First-principles data

Task: estimate the r²SCAN result for the (11-20) surface of CaAu2AgAl2 in P-3m1 (8.9 Å film).
Answer: mean distance to the nearest neighbour 2.676 Å, distance between the film's outermost nuclei 6.723 Å and shortest distance between two atoms 2.513 Å

Task: estimate the r²SCAN result for the TaHfVC3 (100) surface in #107 (slab thickness = 7.8 Å).
Answer: mean distance to the nearest neighbour 2.080 Å, distance between the film's outermost nuclei 6.384 Å and shortest distance between two atoms 1.979 Å

Q: What does HSE give for the Al2CuSc3 (101) surface in #123 (slab thickness = 9.2 Å)?
A: The density of states within about 0.2 eV of the Fermi level is 0.457 states/eV per atom.

Task: estimate the vdW-DF-cx result for the (001) surface of Ru4Ni in Immm (19.6 Å film) (remark: doubtful: it includes the strain energy of another functional's geometry).
Answer: surface energy 3.34 J/m²

Q: What does r²SCAN give for Au_Cu in alpha-CuI2O6 (on 1 of 4 sublattice sites)?
A: The net spin moment of the cell is 2 μB and the largest spin moment on one atom is 0.702 μB.

Task: estimate the GGA-PBEsol result for the (110) surface of AuCu3 in Pmmm (4.3 Å film).
Answer: surface energy 1.38 J/m²

Task: estimate the PET-OMat-S (machine-learned potential) result for a neutral C vacancy (site 4 of 5) in Ti3TaWC5 in R3m (40-atom cell, from the pure elements).
Answer: formation energy -0.07 eV

Q: What does sX-LDA give for the HfNH (110) surface in #216 (slab thickness = 10.4 Å)?
A: The electron affinity is 2.80 eV.

Task: estimate the r²SCAN result for Sb_Si in Ag2AuSiSe4 in #121 (on 1 of 4 sublattice sites).
Answer: density of states within about 0.4 eV of the Fermi level 0.451 states/eV per atom

Task: estimate the GGA-PBEsol result for the (001) surface of PdNi4Cu4 in I4/mmm (7.1 Å film).
Answer: net magnetic moment 0.23 μB per atom

Q: What does r2SCAN+SOC give for the (100) surface of HfNbAg in P4/nmm (8.5 Å film)?
A: The work function is 3.66 eV.

Task: estimate the DFT-LDA result for As_C in silver tetracyanoborate in #215 (on 1 of 16 sublattice sites).
Answer: net spin moment of the cell 1.016 μB and largest spin moment on one atom 0.180 μB